Task: estimate the sX-LDA result for a rubidium tetrabromoaurate(001) slab in P2_1/c, #14 (4.4 Å film).
Answer: electron affinity (EA) 5.3 eV

Q: What does MACE-MPA-0 (machine-learned potential) give for a La_{Ba} center in BaCuAs in P2_13, #198 (1 in 16)?
A: The substitution energy E_sub is 0.0 eV.

Task: estimate the r²SCAN result for ZrPtNi4 in F-43m, #216.
Answer: ν_VRH 0.295, longitudinal wave speed cL in a polycrystal 5.634 km/s, transverse wave speed cT in a polycrystalline solid 3.039 km/s and Debye temperature (elastic) 433.2 K

Task: estimate the HSE03 result for a Ta5Nb2Co6(10-11) slab in R-3m, #166 (4.2 Å film).
Answer: calculated energy gap 0.0 eV

Q: What does r2SCAN+D3(BJ) give for In3S4 in C2/m, #12?
A: The N(E) within ~0.4 eV of EF is 0.167 states/eV per atom.

Measurements on bulk Co3B (Pnma) find a band gap of 0 eV (a metal, no gap).
Q: What does HSE give for a tricobalt boride(100) slab in Pnma, #62 (5.1 Å film)?
A: The calculated energy gap is 0.0 eV.

Q: What does LDA give for Ag2CdSiSeTe3 in Cm?
A: The calculated highest occupied to lowest unoccupied eigenvalue gap is 0.132 eV.

Task: estimate the HSE03 result for an Y2HfP3(100) slab in I4/mmm, #139 (11.6 Å film).
Answer: calculated energy gap 0.0 eV

Q: What does HSE give for a (10-10)-cut slab of Ca3MnGa3Ge2 (about 12 Å thick (on the ordered crystal's own axes), with Y for the outermost Ca)?
A: The N(E) within ~0.2 eV of EF is 0.239 states/eV per atom, the spin polarization ratio near the Fermi energy is -22.54 % and the largest atomic spin magnetic moment is 4.119 μB.

Q: What does r²SCAN give for a TaVGe(010) slab in Pnma, #62 (5.1 Å film)?
A: The net magnetic moment μ is 0.5 μB/atom.

Task: estimate the HSE result for a V3Mo2Cr4(10-10) slab in P-3m1, #164 (3.6 Å film).
Answer: workfunction 4.0 eV

Task: estimate the r²SCAN result for a P_{As}[0] center (site 1 of 3) in InAl5P3As3 in P3m1, #156 (36-atom cell).
Answer: average outward displacement of the defect's nearest neighbors -0.069 angstrom and largest displacement of a host atom 0.072 angstrom

Task: estimate the HSE result for a Ga_{Al} center (3-fold site) in RhAl3 in P6_3/mmc, #194 (1 in 24).
Answer: substitution energy E_sub 0.4 eV

Q: What does r2SCAN+rVV10 give for Al substituting for Fe (next to 2 Co, 4 Fe, 2 Ni and 4 Pt) in Fe6Co3Pt4Ni3 in Cmmm (1 in 12) (remark: doubtful: it includes the strain energy of another functional's geometry)?
A: The substitution energy E_sub is -1.2 eV.

Q: What does r2SCAN+D4 give for kusachiite (copper bismuth oxide) (remark: not the ground state; doubtful: it includes the strain energy of another functional's geometry)?
A: The E_f is -1.2 eV/atom.

Task: estimate the r²SCAN result for a neutral Nb vacancy (next to 6 Se) in NbWS2Se2 in P3m1 (48-atom cell).
Answer: N(E) within ~0.4 eV of EF 0.290 states/eV per atom